Computed values

cotunnite-type PbF$_2$ by r2SCAN, quasi-harmonic to first order -> average linear CTE at 300 K (r2SCAN) 19.1 ×10⁻⁶ K⁻¹, thermodynamic Gruneisen parameter γ$_{th}$ at T = 300 K from the r2SCAN meta-GGA 1.17, constant-volume thermal pressure coefficient at 300 K from the r2SCAN functional 2.84 MPa/K; vs observed: PbF2 (fluorite, Fm-3m): Grüneisen parameter = 2.08 (thermal expansion data); PbF2 (phase not stated): linear thermal expansion coefficient = 30 10⁻⁶/K (approximate value)
Y$_6$Bi$_2$Se$_5$S$_7$ (Pm, no. 6) by r2SCAN+D4, quasi-harmonic to first order -> average linear CTE at 300 K (r2SCAN) 9.3 ×10⁻⁶ K⁻¹, average linear thermal expansion coefficient from 300 to 1000 K calculated with r2SCAN 9.7 ×10⁻⁶ K⁻¹, thermodynamic Gruneisen parameter γ$_{th}$ at T = 300 K from the r2SCAN meta-GGA 0.75, constant-volume thermal pressure coefficient at 300 K from the r2SCAN functional 1.03 MPa/K
La2ZnO2Cl4 (P-4m2) by r2SCAN+rVV10, quasi-harmonic to first order -> average linear CTE at 300 K (r2SCAN) 13.4 ×10⁻⁶ K⁻¹, average linear thermal expansion coefficient from 300 to 1000 K calculated with r2SCAN 14.1 ×10⁻⁶ K⁻¹, thermodynamic Gruneisen parameter γ$_{th}$ at T = 300 K from the r2SCAN meta-GGA 0.80, r2SCAN lattice thermal expansion coefficient (1/a)(da/dT) at 300 K 14.3 ×10⁻⁶ K⁻¹, α$_b$ (300 K, r2SCAN) 14.3 ×10⁻⁶ K⁻¹, thermal expansion coefficient along the c axis at 300 K calculated with r2SCAN 11.7 ×10⁻⁶ K⁻¹
D022 NbAl3 (I4/mmm) by r2SCAN, quasi-harmonic to first order -> average linear CTE at 300 K (r2SCAN) 8.5 ×10⁻⁶ K⁻¹, average linear thermal expansion coefficient from 300 to 1000 K calculated with r2SCAN 9.4 ×10⁻⁶ K⁻¹, thermodynamic Gruneisen parameter γ$_{th}$ at T = 300 K from the r2SCAN meta-GGA 1.49, constant-volume thermal pressure coefficient at 300 K from the r2SCAN functional 3.41 MPa/K
cubic K$_2$LiAlF$_6$ (Fm$\bar{3}$m, no. 225) by r2SCAN, quasi-harmonic to first order -> average linear CTE at 300 K (r2SCAN) 32.1 ×10⁻⁶ K⁻¹, thermodynamic Gruneisen parameter γ$_{th}$ at T = 300 K from the r2SCAN meta-GGA 1.79